First-principles data

aqueous cleavage of the W-O bond of WO2(OH)-OWO2OH (a cluster model of WO3) by oxalic acid, microsolvated by 3 extra waters, 1 mol/L etchant, metal binds the entering ligand first by ωB97M-V/SMD//B3LYP-D4 (remark: this method missed its lab check; the metal has fewer neighbors than in many solids, so may react far more easily than its film; the metal may hold too few waters; ωB97M-V's barriers on metals are below measured ones; forms with a further bridge, which can be much lower, were left out) → activation free energy at 25 °C (largest rise from the reactants or any earlier minimum) 37.0 kJ mol⁻¹, log10 of the per-bond transition state theory rate in s⁻¹ at 25 °C in 1 M etchant 6.3